Calculated properties

[SCAN] AuAg (#187) (remark: doubtful: it includes the strain energy of another functional's geometry): E_form = -0.05 eV atom⁻¹; vs lab value: Ag0.5Au0.5 (alloy, Fm-3m): formation enthalpy = -0.95 kcal/mol (solid solution)
[rev-vdW-DF2] NbWVSi6 (#42): E_form = -0.31 eV atom⁻¹
[PET-OMat-S (machine-learned potential)] TaW2N3 (#139): E_form = -0.34 eV atom⁻¹
[PBE] Ni3AgCuIn (P3m1) (remark: doubtful: it includes the strain energy of another functional's geometry): E_form = 0.12 eV atom⁻¹
[WC] Ru2Pd5Ge2Si2 (P3m1) (remark: doubtful: it includes the strain energy of another functional's geometry): E_form = -0.32 eV atom⁻¹
[PBEsol] SrPbSn2O6 (#31) (remark: doubtful: it includes the strain energy of another functional's geometry): E_form = -1.96 eV atom⁻¹
[PBE] CoFe (#221) (remark: doubtful: it includes the strain energy of another functional's geometry): E_form = -0.04 eV atom⁻¹
[PBE] Li3V3NbO8 (#166) (remark: not the ground state): E_form = -2.26 eV atom⁻¹